| Compound | Symmetry | Theory | Result |
|---|---|---|---|
| Sr2Pd6AuSb | C2/m | r2SCAN | real permittivity ε′ at 633 nm -2.3; imaginary part of the relative permittivity at 633 nm 20 |
| BaZnAl2 | R-3m | r2SCAN | bulk elastic modulus 42 GPa |